DFT results

Crystal  Symmetry  Theory  Enthalpy of formation [eV/atom]
CdZn₅S₄Se₂  P3m1  DFT-PBEsol  -0.73